Computed values

Q: What does r2SCAN give for the (100) LaCuGa3 surface (#107) (4.2 Å slab)?
A: The work function φ is 4.05 eV.

Task: estimate the r2SCAN+SOC result for the (100) Sc3Ir2Cu surface (#65) (4.6 Å slab).
Answer: work function φ 3.40 eV